amorphous InGaZnO_x (In/Ga/Zn molar ratio 4/1/1), O atom (bonded to 3 In; 3.61 Å from the defect) at an O vacancy (charge 0; the missing O was bonded to 3 In; nearest metals In at 1.5 Å, In at 2.3 Å, In at 2.8 Å, In at 3.8 Å and In at 3.9 Å) by DFT (r2SCAN) (remark: such values missed their lab check; a learned potential made the glass; includes a lasting rearrangement of the glass) -> ¹⁷O NMR quadrupolar coupling parameter C_Q 5.20 MHz, quadrupolar asymmetry parameter ηQ 0.88
a free-standing (-111) film of 6 cation layers cut from monoclinic (P21/c) HfO2, bare, doped with 2 Dy for Hf and 1 O vacancy per 44 Å² cell, dopants in the second cation layer by r2SCAN+rVV10 (remark: not checked against measurements; includes a move of the O vacancy to the surface) -> average bond-vector distortion on doping, cation layer 1 counted from the dopant side 0.80 Å, average bond-vector distortion on doping, cation layer 2 counted from the dopant side 0.48 Å, average bond-vector distortion on doping, cation layer 3 counted from the dopant side 0.23 Å, average bond-vector distortion on doping, cation layer 4 counted from the dopant side 0.12 Å, average bond-vector distortion on doping, cation layer 5 counted from the dopant side 0.06 Å, average bond-vector distortion on doping, cation layer 6 counted from the dopant side 0.04 Å
solution-phase oxidation by ClO⁻ of the Si–Si linkage in SiH(SiH3)(OH)–SiH3 (a cluster mimicking silicon, with water as solvent), 3 further explicit waters, etchant at 1 mol/L, a second alternative to the lowest path found, multistep oxidation by ωB97M-V/C-PCM//B3LYP-D4 (remark: this method missed its lab check; only the oxidant's O transfer was searched, and its Cl transfer may be much faster) -> overall free-energy barrier ΔG‡ (25 °C, largest climb from the reactants or any earlier minimum) 43.6 kJ/mol
transition state of the gas-phase oxidative addition Rh(EtCp) + HI → RhH(EtCp)I, triplet PES by ωB97X-D3(BJ) -> absolute frequency of the imaginary mode 519 1/cm, Hirshfeld charge of the first reactant fragment -0.15 e, net spin population on the first reactant fragment 1.89
PH3 on clean Re(0001), coverage 0.95 per nm², reacted: split into PH (on Re) and 2 × H (on Re), 2 P-H bonds opened by rev-vdW-DF2 (remark: the same calculation in r2SCAN+rVV10 missed its lab check; other products may be lower) -> reactive adsorption energy relative to the gas-phase molecule (negative = exothermic) -3.38 eV
isolated Zr adatom on Os(0001) at an A step (square microfacet) by r2SCAN+rVV10 (remark: this method missed its lab check on barriers) -> activation energy for adatom hopping on the upper terrace 0.389 eV, barrier to adatom hopping along the ascending step edge, on the lower terrace side 0.713 eV, EES (hopping), descent saddle relative to terrace saddle 0.729 eV, additional step-edge barrier for exchange descent, taken as descent saddle energy minus terrace saddle energy 1.025 eV
monoclinic HfO2(001) after amination, with bridge-bonded NH2 at 3.8 nm⁻² and bridge-bonded OH at 3.8 nm⁻², surface Hf atom (bonded to 5 O and N, and to O of the adsorbate; 1.2 Å below the adsorbate-free surface's top heavy atom) beside reacted CoCp(CO)2 (turned into C7H7CoNO2 (with NH2 from the slab, on Hf)), 0.95 nm⁻² coverage by r2SCAN ΔSCF on r2SCAN+rVV10 geometries (remark: its lab check passed, but had no case like this; the surface is metastable, as it has a lower form; other products may be lower; less sure for a transition metal in a compound) -> Hf 4f7/2 CLS in the initial-state approximation, relative to the substrate peak -0.23 eV
gaseous CuH(dmap), name: (1-dimethylamino-2-propoxo)hydridocopper by binary-encounter-Bethe (BEB) theory on Hartree-Fock orbitals with an ωB97M-V threshold (remark: not checked against measurements) -> total electron-impact ionization cross section at 10 eV 0.220 Å², total electron-impact ionization cross section at 12 eV 0.740 Å²
gaseous MgH(NEtMe), name: (ethylmethylamido)hydridomagnesium by binary-encounter-Bethe (BEB) theory on G0W0 levels//ωB97X-D3(BJ) (remark: not checked against measurements) -> electron impact energy at maximum σ_ion 67 eV
H-substituted cubic SrTiO3 (Pm-3m) ([H] = 1.0×10²¹ cm⁻³, 2.08% of O sites), regularly spaced neutral dopants, constrained to the pristine r2SCAN cell, no SO coupling by DFT (r2SCAN) (remark: not checked against measurements) -> Fermi energy measured from the bottom of the conduction band in the dopant-free host with as many added electrons and a uniform neutralizing background 0.153 eV
the gas-phase protolysis SiH2IN(CH3)2 + HI → SiHI2N(CH3)2 + H2 by ωB97M-V//ωB97X-D3(BJ) -> ΔH_rxn at 298 K -66.0 kJ/mol, Gibbs free energy of reaction at 100 °C and 1 bar -57.3 kJ/mol, Gibbs free energy of reaction at 200 °C and 1 bar -55.0 kJ/mol, Gibbs free energy of reaction at 300 °C and 1 bar -52.9 kJ/mol, Gibbs free energy of reaction at 400 °C and 1 bar -50.9 kJ/mol
pristine (0001) facet of Co, ordered monolayer of the phosphonic acid C12H11O3P (R-PO(OH)2 → RPO3H* + ½ H2, R = biphenyl-4-yl) by BEEF-vdW on rev-vdW-DF2 geometries (remark: this kind of calculation missed its lab check) -> packing density with the lowest energy per molecule among 3.17, 3.81 and 4.76 3.17 molecules/nm²
amorphous Ga-Zn oxide (Ga:Zn = 2:1), O atom (bonded to 2 Ga and 1 Zn at 1.84 to 2.04 Å), defect-free, quenched sample 4 by HSE06 on r2SCAN geometries (remark: such values missed their lab check; a learned potential made the glass) -> ¹⁷O NMR quadrupolar coupling parameter C_Q 5.24 MHz
bond-breaking step CH3OH* → CH2OH* + hydrogen adatom on molybdenum (321) with a preadsorbed C6H6 density of 1.2 nm⁻², supercell area of 1.67 nm² by optB88-vdW//rev-vdW-DF2 (remark: the same calculation in rev-vdW-DF2 missed its lab check on clean surfaces' barriers; the clean surface's cell may differ in width) -> ΔETS relative to the clean surface (gas-phase reference for both) 0.01 eV
the reaction COOH* → CO2* + H* on Al/Cu-terminated θ-CuAl2(101) by harmonic transition-state theory on rev-vdW-DF2 (remark: this method missed its lab check on barriers) -> decadic logarithm of the forward rate coefficient in s⁻¹ at 200 °C 5.5, decadic logarithm of the forward rate coefficient in s⁻¹ at 300 °C 6.8, decadic logarithm of the forward rate coefficient in s⁻¹ at 400 °C 7.8, 300 °C reverse rate constant per site at unit coverages, log10(k/s⁻¹) 3.2
Si on Ga's site with added H near the interface of Al2O3 on GaN(0001), Ga-face GaN(0001)/Al2O3, interface no. 1, 0.9 Å on the GaN side by HISS (remark: one site in one model; the passivant doesn't stay bonded at the defect; the same calculation in HSE06 missed its lab check) -> (+2/0) charge transition level above the VBM of GaN 3.05 eV